Simulation summary

According to PBEsol, W substituting for Bi in La4BiAs2Se [P2/m] (1 in 4) has a density of states within about 0.4 eV of the Fermi energy of 0.341 states/eV per atom.

According to vdW-DF-cx, a neutral H interstitial (H<sub>i</sub>) in tetragonal AgPbSeF [P4/nmm, tetragonal] (32-atom cell, from the pure elements) (remark: doubtful: it includes the strain energy of another functional's geometry) has a formation energy of 1.43 eV.

According to optB88-vdW, a (111)-oriented surface of L12 TaRh<sub>3</sub> [Pm-3m, cubic] (13.3 Å film) (remark: doubtful: it includes the strain energy of another functional's geometry) has a specific surface energy of 2.65 J/m^2.

According to PBEsol, a (0001)-oriented surface of rhombohedral FeCuO<sub>3</sub> [R-3, rhombohedral] (13.6 Å film) (remark: not the ground state) has a work function of 5.32 eV.